rev-vdW-DF2 run on reaction Ru(dmpd)2* → Ru(CH3C(CH2)CHC(CH2)CH2)(dmpd)* + H* on Ru(10-15) precovered with 11.8 H per nm², 1.69 nm² cell, dmpd: 2,4-dimethylpentadienyl (remark: this method missed its lab check on clean surfaces' barriers) finished: apparent activation barrier, referenced to the gas-phase reactant = -1.59 eV
rev-vdW-DF2 run on decomposition of surface-bound IrF6 to surface-bound IrF5 and F on Ir(211) with 7.3 coadsorbed CO per nm², 1.09 nm² of surface per periodic cell (remark: this method missed its lab check on clean surfaces' barriers; the layer has a lower arrangement that the search missed; the barrier may be too high, as the path starts above the reactants' lowest state; the layer rearranges into a higher form than its reference, and a lower one may exist; any barrier to entering the layer is left out) finished: apparent activation barrier, referenced to the gas-phase reactant = -1.88 eV
RPBE//rev-vdW-DF2 run on dissociation of adsorbed CF2O into adsorbed CF2 and O on Rh(100) finished: apparent activation barrier, referenced to the gas-phase reactant = 1.03 eV
RPBE//rev-vdW-DF2 run on decomposition of surface-bound CH3OH to surface-bound CH2OH and H on Mo(110) with 3.6 coadsorbed PF3 per nm², 1.12 nm² of surface per periodic cell (remark: any barrier to entering the layer is left out) finished: apparent activation barrier, referenced to the gas-phase reactant = 0.44 eV